* zinc-blende GaAs [F-43m], Ga-H pair (Ga_{As}–H_{i}), charge 0, spin 1/2, about Cs symmetry, nucleus: As with 4 Ga at 2.44 to 2.47 Å, 3.95 Å from the atom with the most spin, mean of 2 alike: r²SCAN on HSE06 geometries (remark: rough, as it's sensitive to the k-mesh) quadrupole coupling constant e²qQ/h of ⁷⁵As -7.19 MHz